Calculations on Zr2TiSnN4Cl4 (Fmm2) with PBE+D3(BJ) (remark: doubtful) yield a hole mass (harmonic mean over directions) of 0.603 m_e.